First-principles data

Compound; System; Functional; Remark; Quadrupole interaction constant C_Q of the ⁷¹Ga nucleus [MHz]
amorphous InGaZnO4 (cooled at 3 K/ps); "Ga atom (bonded to 5 O; 3.47 Å from the defect) at an O vacancy (charge +2; the missing O was bonded to 3 In; nearest metals In at 1.9 Å, In at 2.3 Å, In at 2.3 Å, Ga at 3.0 Å and Ga at 3.5 Å)"; HSE06 on r2SCAN geometries; "such values missed their lab check; a learned potential made the glass"; 12.0